Computed values

Compound, Space group, Case, Theory, Remark, Result
NiAl, Pm-3m, "freestanding NW (wire axis ∥ [111], D = 0.42 nm), 6 atoms per unit cell, composition Al3Ni3, T = 300 K, transport along the wire axis", RPBE on rescaled r2SCAN geometries, not checked against measurements, ballistic conductance (Fermi level shifted by -0.2 eV) 2.05 G₀; ballistic conductance (Fermi level shifted by -0.1 eV) 2.74 G₀; ballistic conductance (Fermi level shifted by +0.1 eV) 3.81 G₀; ballistic conductance (Fermi level shifted by +0.2 eV) 3.96 G₀
RhAl, Pm-3m, "freestanding NW (wire axis ∥ [100], D = 1.84 nm), 60 atoms per unit cell, composition Al30Rh30, T = 300 K, transport along the wire axis", DFT (r2SCAN), not checked against measurements, ballistic conductance 14.7 G₀; ballistic conductance per cross-sectional area 0.429 ×10¹⁵ S/m²; ratio to the bulk's ballistic conductance per area 0.916; ratio to the bulk's conductivity (at the same constant relaxation time) 0.855
IrAl, Pm-3m, "freestanding NW (wire axis ∥ [111], D = 1.56 nm), 74 atoms per unit cell, composition Al37Ir37, T = 300 K, transport along the wire axis", PBEsol + non-self-consistent spin-orbit coupling on rescaled r2SCAN geometries, not checked against measurements; the k-mesh may miscount a channel, ballistic conductance (Fermi level shifted by -0.2 eV) 6.69 G₀; ballistic conductance (Fermi level shifted by -0.1 eV) 7.75 G₀; ballistic conductance (Fermi level shifted by +0.1 eV) 5.17 G₀; ballistic conductance (Fermi level shifted by +0.2 eV) 6.43 G₀
NbAs, I41md, "free-standing 0.96 nm diameter [110] nanowire, 20 atoms per repeat, as Nb10As10, 300 K, current along the wire", PBEsol on rescaled r2SCAN geometries, not checked against measurements; partly reconstructed from the ideal cut, ballistic conductance (Fermi level shifted by -0.2 eV) 3.33 G₀; ballistic conductance (Fermi level shifted by -0.1 eV) 3.18 G₀; ballistic conductance (Fermi level shifted by +0.1 eV) 3.63 G₀; ballistic conductance (Fermi level shifted by +0.2 eV) 3.65 G₀
Au, Fm-3m, "freestanding NW (wire axis ∥ [110], D = 1.04 nm), longitudinal transport at 300 K, 14 atoms per period", DFT (r2SCAN), not checked against measurements, ballistic conductance 11.1 G₀; ballistic conductance per cross-sectional area 1.02 ×10¹⁵ S/m²; ratio to the bulk's ballistic conductance per area 1.13; ratio to the bulk's conductivity (at the same constant relaxation time) 1.06
RuSi, Pm-3m, "free-standing 0.93 nm diameter [100] nanowire, 16 atoms per repeat, as Ru8Si8, 300 K, current along the wire", PBEsol on rescaled r2SCAN geometries, "not checked against measurements; functionals differ widely on its moments; its moments gain little, and may vanish with more k-points", ballistic conductance (Fermi level shifted by -0.2 eV) 8.26 G₀; ballistic conductance (Fermi level shifted by -0.1 eV) 8.54 G₀; ballistic conductance (Fermi level shifted by +0.1 eV) 5.64 G₀; ballistic conductance (Fermi level shifted by +0.2 eV) 6.00 G₀
W, Im-3m, "free-standing 0.6 nm diameter [110] nanowire, 8 atoms per repeat, 300 K, current along the wire", DFT (r2SCAN), "not checked against measurements; magnetic here, unlike the bulk, perhaps spuriously", ballistic conductance 3.22 G₀; ballistic conductance per cross-sectional area 0.876 ×10¹⁵ S/m²; ratio to the bulk's ballistic conductance per area 1.11; ratio to the bulk's conductivity (at the same constant relaxation time) 0.344; share of the ballistic conductance in the majority spin channel 63 %
TiSi2, Fddd, "freestanding NW (wire axis ∥ [010], D = 0.57 nm), a < b < c setting, 15 atoms per wire unit cell, composition Ti5Si10, T = 300 K, transport along the wire axis", DFT (r2SCAN), "not checked against measurements; partly reconstructed from the ideal cut; gapped, so only thermal carriers conduct and the value is very unsure", ballistic conductance 0.0117 G₀; ballistic conductance per cross-sectional area 0.0036 ×10¹⁵ S/m²; ratio to the bulk's ballistic conductance per area 0.0060; ratio to the bulk's conductivity (at the same constant relaxation time) 0.0014